Calculated properties

With DFT (r2SCAN), we obtain for orthorhombic InAl3As4 (Amm2, #38) (-1.5% isotropic strain within the (010) plane) an energy relative to the unstrained cell of 4.983 meV/atom and a mean in-plane stress, positive in tension of -2.237 GPa.
Calculations on orthorhombic Mo2SeTe3 (Imm2, #44) with optB86b-vdW (remark: doubtful: it includes the strain energy of another functional's geometry) yield an energy of formation of -0.35 eV/atom.
With MACE-MPA-0 (machine-learned potential), we obtain for trigonal GaBN2 (P3m1, #156) (+1.6% isotropic strain within the (0001) plane) a volume of 8.8 Å³/atom.
Calculations on rhombohedral CsNaO8I2 (R-3m, #166) with DFT-PBEsol (remark: doubtful) yield a hole mass (harmonic mean over directions) of 4.519 m_e.
Calculations on orthorhombic YAlO3 (yttrium orthoaluminate) (Imma, #74) with DFT-PBEsol yield a theoretical smallest direct gap of 4.341 eV.
With PET-MAD-S 1.6+D3(BJ) (machine-learned potential), we obtain for wurtzite gallium(III) nitride (P6_3mc, #186) (-1.2% isotropic strain within the (11-20) plane) an energy relative to the unstrained cell of 3.933 meV/atom and a mean in-plane stress, positive in tension of -4.719 GPa.
Calculations on rock-salt LaAs (Fm-3m) (-2% biaxial strain in the (001) plane) with MACE-MPA-0 (machine-learned potential) yield an energy relative to the unstrained cell of 12.70 meV/atom and a mean in-plane stress, positive in tension of -3.571 GPa.
With optB88-vdW, we obtain for a sheet of SnPtSe4 (under an in-plane biaxial strain of +2%) an ionization energy of 5.91 eV.
Calculations on rhombohedral InBGaAl2As5 (R3m, #160) with optB88-vdW (remark: doubtful: it includes the strain energy of another functional's geometry) yield an energy of formation of -0.18 eV/atom.
Calculations on monoclinic InGa7P5As3 (Cm, #8) (-1% uniaxial strain parallel to [010]) with DFT-PBE yield a lattice constant a of 26.25 Å, a lattice constant b of 3.955 Å, a lattice constant c of 6.944 Å, a density of 4.545 g/cm³, a mean distance to the nearest neighbour of 2.410 Å and a shortest distance from As to its first shell of neighbours of 2.467 Å.
Calculations on cubic Mg3Y2As4 (P-43m, #215) with RPBE yield a mean electron mass of 0.46 m_e.
Calculations on tetragonal Co3Cu3Cd2N2 (P-4m2, #115) (+1.6% isotropic strain within the (001) plane) with HSE03 yield a theoretical band gap of 0.00 eV.
With DFT-PBE, we obtain for cubic HfSc3N4 (Pm-3m, #221) (+1.5% uniaxial strain parallel to [001]) a density of 6.616 g/cm³, a mean distance to the nearest neighbour of 2.250 Å, a shortest distance from Hf to its first shell of neighbours of 2.250 Å, a longest distance from Hf to its first shell of neighbours of 2.290 Å and a mean transverse strain of -0.295 %.
Calculations on a sheet of InI (+0.8% biaxial strain in its plane) with HSEsol yield an ionization energy of 5.16 eV.
Calculations on tetragonal SrBaTi2O6 (P4/mmm, #123) (in the SrBaHf2O6 lattice) with DFT-PBEsol yield a mean distance to the nearest neighbour of 2.221 Å and a mean distance from the Ti site to its 6 nearest neighbours of 2.067 Å.
With DFT-PBE, we obtain for tetragonal Li6S2ClI (P4/mmm, #123) a hole mass (harmonic mean over directions) of 0.937 m_e.